Computed values

Q: What does DFT (r2SCAN) give for the (0001) surface plane of Pd₃As₂Se₂ (P3̄m1, No. 164)?
A: The work function φ is 5.5 eV.

Task: estimate the DFT (PBE) result for the (0001) surface of CsLa2Au3Si3 (P-6m2).
Answer: work function φ 1.2 eV

Q: What does DFT (PBE) give for the (110) surface of B2 PdBe (Pm-3m)?
A: The work function φ is 5.0 eV.

Task: estimate the DFT (r2SCAN) result for the (101) surface plane of LaScAu (Pnma, No. 62).
Answer: work function φ 2.7 eV